Computed values

Within r2SCAN+rVV10//rev-vdW-DF2, the elementary step CH3CH2OH* + O* → CH3CH2O* + OH* on Ru(0001) (remark: the same calculation in rev-vdW-DF2 missed its lab check) is found to have a reaction barrier referenced to the separately adsorbed reactants of 0.52 eV.
Within rev-vdW-DF2, the surface reaction between IrF6* and BH2* giving IrF5* and BH2F* on iridium (211) (remark: this method missed its lab check; DFT didn't follow the whole path; further bonds break past the saddle) is found to have a reaction barrier referenced to the separately adsorbed reactants of 0.46 eV.
the reaction Ta(N(CH3)2)N* + H* → TaN* + HN(CH3)2* on N-terminated ε-TaN(10-11) was studied in r2SCAN+rVV10//rev-vdW-DF2 (remark: the same calculation in rev-vdW-DF2 missed its lab check; the saddle is only one stage's, and another may be higher; a lower path, on which other bonds change too, may exist; DFT didn't follow the whole path), where its reaction barrier referenced to the separately adsorbed reactants equals 2.67 eV.
Within rev-vdW-DF2, the elementary step CH3OH* + Cl* → CH3O* + HCl* on Ni(111) (remark: this method missed its lab check) is found to have a reaction barrier referenced to the separately adsorbed reactants of 1.27 eV.
Within optB88-vdW//rev-vdW-DF2, *Al(C2H5)3 + *RuCl2(CO)3 → *Al(C2H5)3Cl + *RuCl(CO)3 on Al-terminated RuAl(100) (remark: the same calculation in rev-vdW-DF2 missed its lab check; only an estimate, as no saddle converged) is found to have a reaction barrier referenced to the separately adsorbed reactants of 0.21 eV.
the elementary step CH2CHCHO* + O* → CHCHCHO* + OH* on Cu(111) was studied in r2SCAN+rVV10//rev-vdW-DF2 (remark: the same calculation in rev-vdW-DF2 missed its lab check), where its reaction barrier referenced to the separately adsorbed reactants equals 1.11 eV.
the elementary step N2H4* + I* → NH2NH* + HI* on Mo(110) was studied in optB88-vdW//rev-vdW-DF2 (remark: the same calculation in rev-vdW-DF2 missed its lab check), where its reaction barrier referenced to the separately adsorbed reactants equals 2.02 eV.
Within optB88-vdW//rev-vdW-DF2, the reaction of the adsorbed tetramethylethylenediamine complex Ni(tmeda)Cl2 with adsorbed AlCl3 to yield the adsorbates Ni(tmeda)Cl and AlCl4 on NiAl(110) terminated by aluminum and nickel (tmeda: tetramethylethylenediamine) (remark: the same calculation in rev-vdW-DF2 missed its lab check; the path may rise further; a lower minimum lies just before the saddle; only an estimate, as no saddle converged; further bonds break past the saddle) is found to have a reaction barrier referenced to the separately adsorbed reactants of 0.37 eV.
Within r2SCAN+rVV10//rev-vdW-DF2, the reaction H2O* + Cl* → HCl* + OH* on Si/Ti-terminated C54-TiSi2(131) (axes a < b < c) (remark: the same calculation in rev-vdW-DF2 missed its lab check; freeing the products takes more than this barrier; a reactant or product has no intact minimum) is found to have a reaction barrier referenced to the separately adsorbed reactants of 1.42 eV.
the elementary step Rh(C2H5)(CO)2* + H* → Rh(CO)2* + C2H6* on Rh(111) was studied in RPBE//rev-vdW-DF2, where its reaction barrier referenced to the separately adsorbed reactants equals 0.77 eV.
the reaction Ti(N(CH3)2)(NH2)(Cp)* + H* → Ti(NH2)(Cp)* + HN(CH3)2* on N/Ti-terminated TiN(100) was studied in optB88-vdW//rev-vdW-DF2 (remark: the same calculation in rev-vdW-DF2 missed its lab check; the saddle is only one stage's, and another may be higher; DFT didn't follow the whole path), where its reaction barrier referenced to the separately adsorbed reactants equals 1.53 eV.
the reaction SiN(CH3)2* + H* → HN(CH3)2* + Si* on Si-terminated tetragonal WSi2(112) was studied in optB88-vdW//rev-vdW-DF2 (remark: the same calculation in rev-vdW-DF2 missed its lab check; the saddle is only one stage's, and another may be higher; DFT didn't follow the whole path), where its reaction barrier referenced to the separately adsorbed reactants equals 1.27 eV.
Within optB88-vdW//rev-vdW-DF2, SiH4* + Cl* → SiH3* + HCl* over the Ni-terminated δ-Ni2Si (100) surface (cell axes b < a < c) (remark: the same calculation in rev-vdW-DF2 missed its lab check) is found to have a reaction barrier referenced to the separately adsorbed reactants of 1.04 eV.
the H2* + I* → HI* + H* step on the Si-terminated (112) facet of tetragonal MoSi2 was studied in optB88-vdW//rev-vdW-DF2 (remark: the same calculation in rev-vdW-DF2 missed its lab check), where its reaction barrier referenced to the separately adsorbed reactants equals 0.94 eV.
Within RPBE//rev-vdW-DF2, *TiF4 + *AlI3 → *AlFI3 + *TiF3 on Al-terminated Al3Ti(110) (remark: only an estimate, as no saddle converged; further bonds break past the saddle) is found to have a reaction barrier referenced to the separately adsorbed reactants of 2.51 eV.
the reaction WF6* + BH2* → WF5* + BH2F* on W(110) was studied in RPBE//rev-vdW-DF2 (remark: an adsorbed state has a lower form, perhaps behind a barrier; the path may rise further; only an estimate, as no saddle converged; further bonds break past the saddle), where its reaction barrier referenced to the separately adsorbed reactants equals 0.52 eV.
the elementary step CH3CH* + O* → CH2CH* + OH* on Co(0001) was studied in RPBE//rev-vdW-DF2, where its reaction barrier referenced to the separately adsorbed reactants equals 1.40 eV.
Within rev-vdW-DF2, the elementary step CH3CH* + O* → CH2CH* + OH* on Pt(111) (remark: this method missed its lab check) is found to have a reaction barrier referenced to the separately adsorbed reactants of 1.09 eV.
adsorbed Ta(CH3)3Cl2 + adsorbed H → adsorbed Ta(CH3)3Cl + adsorbed HCl on Al-terminated Al3Ta(110) was studied in r2SCAN+rVV10//rev-vdW-DF2 (remark: the same calculation in rev-vdW-DF2 missed its lab check; an adsorbed state has a lower form, perhaps behind a barrier; only an estimate, as no saddle converged), where its reaction barrier referenced to the separately adsorbed reactants equals 0.65 eV.
Within RPBE//rev-vdW-DF2, the SiCH3* + H* → CH4* + Si* step on the Si-terminated (111) facet of CoSi2 is found to have a reaction barrier referenced to the separately adsorbed reactants of 2.37 eV.
the reaction Ir(C2H4)2(Cp)* + H* → Ir(C2H4)2* + CpH* on Al/Ir-terminated IrAl(110) was studied in r2SCAN+rVV10//rev-vdW-DF2 (remark: the same calculation in rev-vdW-DF2 missed its lab check; DFT didn't follow the whole path), where its reaction barrier referenced to the separately adsorbed reactants equals 0.98 eV.